Compound & Symmetry & System & Theory & Remark & Result & experiment \\
\hline
ScHO₂ & Cmc2₁ & 2D slab, 3 layers & DFT-HSE06 & - & EA 0.9 eV & - \\
MoPtNi (100) & Imm2 & 5.4 Å film & DFT-PBEsol & - & work function φ 4.9 eV & - \\
MgAl & Fd3̄m & - & DFT-PBEsol & doubtful & electronic DOS in a window of about ±0.2 eV centered on the Fermi energy 0.503 states/eV per atom & - \\
Ge₂STe (010) & Cm & 10.0 Å film & DFT-HSE06 & - & EA 4.0 eV & - \\
tetragonal PbTiO₃ & P4mm & neutral O-site vacancy (V_{O}) (next to 1 Ti), 30-atom cell & DFT-PBEsol & - & calculated largest Eg near the Fermi energy 1.296 eV; calculated HOMO-LUMO gap 0.104 eV & - \\
anatase (TiO₂) & - & (110) face, 4.0 Å film & RPBE & - & ionisation energy 5.9 eV & TiO2 (anatase, I41/amd): ionisation energy 7.3 eV (valence band maximum relative to vacuum) \\
NiCuSi & F-43m & neutral Si vacancy, 24-atom cell, from the pure elements & DFT-r2SCAN & doubtful: it includes the strain energy of another functional's geometry & ΔEf 2.9 eV & - \\
BP & - & (110) slab, about 10 Å thick, with As for the outermost P & HSE06@PBE & - & calculated lowest direct band-gap energy E_dir 2.497 eV & - \\
hexagonal GeO₂ (0001) & - & 9.6 Å film & HSEsol & - & calculated lowest direct band-gap energy E_dir 5.109 eV & bulk GeO2 (hexagonal, quartz type, P3121): band gap 6.6 eV \\
Sb₂S₃ & C2/m & 2D slab, 2 layers & DFT (LDA) & - & ionisation energy 6.0 eV & - \\
BiSb₃Se₃Te₃ & Cm & - & r2SCAN+D3(BJ) & - & density 6.522 g cm⁻³; average nearest-neighbor distance ⟨dNN⟩ 2.884 Å; lattice parameter along the a axis 20.17 Å; lattice parameter b 4.186 Å; unit-cell edge length c 7.249 Å; interaxial angle β in the conventional cell 96.63 deg & - \\
Hf3ZrSe8 & P-3m1 & - & MACE-MPA-0+D3(BJ) (machine-learned potential) & - & atomic volume 24 Å³/atom & - \\